Computed values

Crystal; System; Functional; Remark; log10 of the uptake rate ratio, TiN(100) versus Si3N4, 150 °C; log10 of the uptake rate ratio, TiN(100) versus Si3N4, 250 °C; log10 of the uptake rate ratio, TiN(100) versus Si3N4, 350 °C
clean TiN(100) vs. amorphous Si3N4 (4.3 NH2/nm², 4.3 NH/nm²); "initial uptake of bis(ethylcyclopentadienyl)ruthenium after the inhibitor butanal (100 Pa; a layer with a one-molecule gap in each cell wherever it stays), precursor at 10 Pa"; transition-state theory on r²SCAN+rVV10 (no better than guessing on published processes); "this method missed its lab check on sticking probabilities; first steps on ideal surfaces, not a film's selectivity; one patch of a glass that a learned potential made; the slab has a lower form; this approach missed its lab check on selectivity; uptake on Si3N4 is rough; uptake on TiN(100) is rough"; 0.9; 0.8; 0.8